Computed values

compound & space group & method & result \\
\hline
RbPd2F5 & Imma & r2SCAN & electron effective mass along c 4.2 m₀; conduction-band effective mass along a 5.2 m₀; me* along b 7.3 m₀ \\
La2P4Pd3 & P-4m2 & r2SCAN & L* value 69; CIE 1976 a* coordinate -1; CIELAB b* (+ yellow, − blue) -3; C* (CIELAB color) 4 \\
Al4La3 & Cmcm & r2SCAN & computed bandgap energy 0.00 eV \\
BaNa5P4Ta & Cc & r2SCAN+rVV10 & computed bandgap energy 1.38 eV \\
Al7CuY2 & P4mm & r2SCAN & dip position in the reflection spectrum 480 nm; reflectance at the dip 59 % \\
C12H24CdN10O10 & P-1 & r2SCAN+rVV10 shifted to the HSE06 gap & direct-transition absorption onset at α = 1 × 10⁴ cm⁻¹ 4.52 eV; computed absorption onset relative to the band gap 0.00 eV; direct-transition absorption onset at α = 10 × 10⁴ cm⁻¹ 4.52 eV; direct absorption coefficient at 589 nm 0.00 per μm; ideal solar cell efficiency for a 0.5 μm thick absorber with direct absorption only 0.0 % \\
TiNbMoGa & P4mm & r2SCAN & computed bandgap energy 0.00 eV \\
BiCoMg14 & P-6m2 & r2SCAN & stiffness coefficient c11 74.0 GPa; stiffness coefficient c12 33.0 GPa; stiffness coefficient c13 22.3 GPa; stiffness coefficient c33 77.8 GPa; stiffness coefficient c44 18.6 GPa \\
CdK2O4Zr & P2/m & r2SCAN & O 2p orbital occupancy per atom 5.1; VBM-referenced center of mass of the occupied O 2p partial DOS -2.08 eV \\
Ca2CuPt4Si3 & P-4m2 & r2SCAN & calcium 3d density of states at the Fermi energy per eV per calcium atom 0.39; platinum 5d density of states at the Fermi energy per eV per platinum atom 0.39; copper 3d density of states at the Fermi energy per eV per copper atom 0.17; silicon 3p density of states at the Fermi energy per eV per silicon atom 0.58 \\
CsP4Rb4 & C2/m & HSE06 & computed direct gap Eg^dir 0.91 eV \\
AsBa2CaO6 & Fm-3m & r2SCAN & volume dependence of the magnetic moment, ∂ln m/∂ln V 0.21; bulk modulus of elasticity 121 GPa \\
α-sodium hydroxide & - & r2SCAN+rVV10 & main component Vzz of the EFG tensor at Na 1.63 ×10²¹ V/m²; asymmetry parameter η of the Na EFG tensor 0.02; magnitude of e²qQ/h at the Na site 4.11 MHz; maximum sodium nuclear quadrupole resonance (NQR) frequency 2.05 MHz; main component Vzz of the EFG tensor at O 14.5 ×10²¹ V/m²; asymmetry parameter η of the O EFG tensor 0.01 \\
K4CeAc3S8 & R-3m & r2SCAN+rVV10 shifted to the HSE06 gap & ordinary refractive index at 589 nm 2.02; refractive index n in the crystallographic c direction at λ = 589 nm 1.93 \\
AgCl6CsHg2 & C2/c & r2SCAN+rVV10 & cell volume per atom 29.9 Å^3/atom \\
Ag2F6MgNi & Fm-3m & r2SCAN+U & magnetization M 0.00 μ_B/atom \\